crystal & symmetry & case & functional & remark & result \\
\hline
free-standing HfO$_{2}$ slab (parent phase: polar orthorhombic Pca21, orientation: (001), cation layers: 6) & - & polar axis: c, positive face: 1 × (O → N) per cell, negative face: 1 × (O → F) per cell, cell area: 26 Å² & r²SCAN+rVV10 & not checked against measurements & (d_1,2 − d$_{bulk}$)/d$_{bulk}$ for cation planes numbered from the +P face -11.5 %; (d_2,3 − d$_{bulk}$)/d$_{bulk}$ for cation planes numbered from the +P face 0.9 %; (d_3,4 − d$_{bulk}$)/d$_{bulk}$ for cation planes numbered from the +P face -1.0 %; (d_4,5 − d$_{bulk}$)/d$_{bulk}$ for cation planes numbered from the +P face 0.4 %; (d_5,6 − d$_{bulk}$)/d$_{bulk}$ for cation planes numbered from the +P face -1.1 % \\
(Zn, O)-codoped Al$_{0.75}$Sc$_{0.25}$N in the layered hexagonal structure (buckling fixed at zero, 2.08% cation and 2.08% anion substitution, respectively) & - & fully relaxed, single Al$_{35}$Sc$_{12}$ZnN$_{47}$O SQS & LDA & not checked against measurements & energy difference from the wurtzite phase, E − E$_{wurtzite}$ 77.0 meV per formula unit \\
gaseous Rh(CO) & - & name: carbonylrhodium & ωB97M-V//ωB97X-D3(BJ) & - & energy change of the cation on relaxation from the neutral geometry -0.20 eV; negative-ion energy change on relaxing from the neutral's geometry -0.16 eV \\
TiCl$_{4}$ on hydroxylated hexagonal La$_{2}$O$_{3}$(0001) at 10.0 OH nm⁻² & - & not dissociated, surface concentration 0.83E14 cm-2 & RPA+rSE@PBEsol//r²SCAN+rVV10 & not checked against measurements; one of several forms of this termination; the surface is metastable, as it has a lower form; a bond of the surface opens & binding energy to the surface (negative if bound) -3.29 eV \\
hydroxylated monoclinic ZrO2(-111), with 4.5 bridging OH per nm² & - & reaction O-H* + MoCl5 → O-MoCl4* + HCl at a full inhibitor layer of aniline (bound by aniline + OH* → C6H6N* + H2O; 2.3 per nm²), 1.33 nm² cell & HSE06-D3(BJ)//r²SCAN+rVV10 & not checked against measurements & reaction energy from the separated reactants to the adsorbed products -1.81 eV \\
electron-impact cracking of CoOI gas to CoI⁺ + O + 2e⁻ & - & - & PBE0-D3(BJ)//ωB97X-D3(BJ) & not checked against measurements; an electronic state is unsure & thermochemical reaction threshold ΔE(0 K) 12.17 eV \\
an N dangling bond (backed by three Ga) with O in place of the N near the interface of SiO2 on the polar faces of GaN & - & 1.0 Å into the GaN from interface 2, the N face, (000-1), of GaN against SiO2 & r²SCAN & one site in one model; not checked against measurements & passivation reaction energy (negative if exothermic) exchanging atoms with O2 molecules and N2 molecules (Fermi level at mid-gap of GaN) -4.23 eV \\
alpha-quartz SiO2 & P3221 & C on Si's site, charge +1, spin 1/2, about C1 symmetry, nucleus: O with 2 Si at 1.60 to 1.62 Å, 2.58 Å from the atom with the most spin & DD-PBE0 on HSE06 geometries & - & Fermi contact hyperfine coupling a$_{iso}$ of ¹⁷O -4.17 MHz; anisotropic ¹⁷O hyperfine coupling constant b (A∥ = a + 2b) -7.18 MHz; ¹⁷O quadrupole coupling constant -5.52 MHz; Voronoi spin population of the atom 0.035 electrons \\
Ti(CH3)2Cp2 adsorbed on Al-terminated Al3Ti(110) & - & - & r²SCAN+rVV10//rev-vdW-DF2 & the same calculation in rev-vdW-DF2 missed its lab check; some starts fell apart, so it may be short-lived & ΔE$_{ads}$ (negative for stable adsorption) -0.68 eV; formation energy relative to Ti(s), CH$_{4}$(g) and H$_{2}$(g) 12.06 eV \\
gas-phase reaction Ru(PhEt)(chd) → Ru(chd) + PhEt & - & PhEt: ethylbenzene, chd: 1,3-cyclohexadiene & a collision-limit estimate on ωB97M-V//PBE0-D3(BJ) & not checked against measurements; unsure, as CCSD(T) disagrees & maximum possible log10 k∞ at 200 °C, k∞ in s⁻¹ -13.8; maximum possible log10 k∞ at 300 °C, k∞ in s⁻¹ -7.9; maximum possible log10 k∞ at 400 °C, k∞ in s⁻¹ -3.8 \\
H$_{2}$O$_{2}$ adsorbed on silicon (100)-(2×1) terminated with one Cl per dimer atom & - & not dissociated, surface concentration 0.85E14 cm-2 & RPBE-D3//r²SCAN+rVV10 & not checked against measurements; at best metastable, as a reacted form is lower in r2SCAN+rVV10 & binding energy to the surface (negative if bound) 0.08 eV \\
film of HfO$_{2}$ on SiO$_{2}$-covered Si(001) & - & O atom (bonded to 4 Hf at 2.10 to 2.23 Å; 4.9 Å into the amorphous HfO2 from the SiO2/HfO2 interface nearest the channel's upper face) in a stack & HSE06 ΔSCF & atoms' shifts narrowly missed their lab check; one small model of the interface; includes this model's interface dipole & O 1s XPS chemical shift referenced to the mean line in the interior of the amorphous SiO$_{2}$ above the channel -1.05 eV \\
gaseous [MnCl2]2 & - & - & ωB97M-V//PBE0-D3(BJ) & spin-contaminated; a ground state's spin is unsure & energy of the undecet relative to the singlet 5.6 kJ/mol \\
conversion of adsorbed CH$_{3}$C(CH$_{2}$)NC and adsorbed oxygen into adsorbed CH$_{3}$C(CH)NC and adsorbed OH on Ni(111) & - & - & rev-vdW-DF2 & this method missed its lab check & E$_{a}$ relative to separately adsorbed reactants 1.09 eV \\
dissociation of MoF$_{4}$⁻ into MoF$_{3}$⁻ and F in the gas phase & - & - & ωB97M-V//ωB97X-D3(BJ) & not checked against measurements; a ground state's spin is unsure & ΔE$_{diss}$(0 K) 5.74 eV \\
conversion of adsorbed RhCl(PF₃)₂ and adsorbed boron into adsorbed Rh(PF₃)₂ and adsorbed BCl on Rh(211) & - & - & r²SCAN+rVV10//rev-vdW-DF2 & this method puts whole depositions too far uphill; a bond is so stretched that an adsorbate may be little more than its pieces; the slab's lower magnetic state isn't used & ΔE$_{rxn}$ (species adsorbed separately) 0.15 eV \\